{"formula": "Ca₄O₂₀Si₄SnTi₃", "sg": "P1̄", "xc": "r²SCAN", "me* (18° from [100]) [m_0]": 3.5, "effective mass of electrons (19° from the normal to the a–c plane) [m_0]": 5.9}